Simulation summary

Tl₂Ba₂Se₃ (space group #166) was studied in r²SCAN+rVV10, where its density equals 6.22 g/cm³ and its cohesive energy equals 4.00 eV/atom. Within r²SCAN, CsThBrCl4 (space group Pnma) is found to have a density of 3.62 g/cm³, an energy above competing phases of 16 meV/atom and a cohesive energy of 4.28 eV/atom. Within r²SCAN, PbCl₂·2H₂O (space group #8) is found to have a density of 3.44 g/cm³, an energy above competing phases of 13 meV/atom and a cohesive energy of 3.42 eV/atom. HgBO₂ (space group #2) was studied in r²SCAN+rVV10, where its density equals 7.15 g/cm³ and its cohesive energy equals 4.92 eV/atom. MnFeF₅ (space group #15) was studied in r²SCAN+U, where its density equals 3.71 g/cm³ and its energy above competing phases equals 17 meV/atom. RbNi4As2 (space group R-3m) was studied in r²SCAN, where its density equals 6.50 g/cm³, its cohesive energy equals 3.88 eV/atom and its states at Fermi level equals 0.85 per eV per atom. Within r²SCAN, orthorhombic chrome carbide is found to have a density of 6.71 g/cm³, an energy above competing phases of -4 meV/atom, a cohesive energy of 5.14 eV/atom and a states at Fermi level of 0.47 per eV per atom. In the lab, it shows a density of 6.65 g/cm³ (tongbaite, single crystal, calculated from the unit cell) and a cohesive energy of 5.67 eV per atom (orthorhombic, atomization energy from thermochemical data at 298 K). ThRuTe (space group #216) was studied in r²SCAN, where its density equals 10.26 g/cm³, its energy above competing phases equals 95 meV/atom and its cohesive energy equals 5.68 eV/atom.